Calculated properties

With B3LYP-D4/C-PCM with 12 explicit outer waters, we obtain for aqueous [NbO(C2O4)(OH)(H2O)2] (octahedral, singlet, ligand bound by 2 carboxyl O; ligand, in any protonation state: oxalate) a mean bond length from Nb to the ligand's carboxyl O of 2.108 Å, a mean bond length from Nb to oxo of 1.736 Å, a mean bond length from Nb to hydroxide of 1.902 Å, a mean bond length from Nb to water of 2.210 Å, a number of hydrogen bonds donated to the outer waters of 5 and a number of hydrogen bonds accepted from the outer waters of 4.
With B3LYP-D4/C-PCM with 12 explicit outer waters, we obtain for the [NbO(C3H2O4)(OH)(H2O)2] species in an aqueous medium (octahedral, singlet, ligand bound by 2 carboxyl O; ligand, in any protonation state: malonate) a mean bond length from Nb to the ligand's carboxyl O of 2.081 Å, a mean bond length from Nb to oxo of 1.751 Å, a mean bond length from Nb to hydroxide of 1.888 Å, a mean bond length from Nb to water of 2.200 Å, a number of hydrogen bonds donated to the outer waters of 5 and a number of hydrogen bonds accepted from the outer waters of 6.